First-principles data

rVV10 run on PdPtTe₄O₁₀ (space group P1̄), free-standing 2D crystal, 1-layer-thick film finished: cleaving energy = 0.86 J m-2
LDA run on SnSi₂C₃ (space group Imm2), free-standing 2D crystal, 1-layer-thick film (remark: doubtful) finished: cleaving energy = 0.17 J m-2